Within revPBE, ordered K₀.₅Na₀.₅Ta₀.₅Nb₀.₅O₃ (Pmmm) is found to have an electron band mass of 0.41 m_e. Within GGA-PBE, Zn2Ge2AsP3 (C2) is found to have an electron band mass of 0.07 m_e.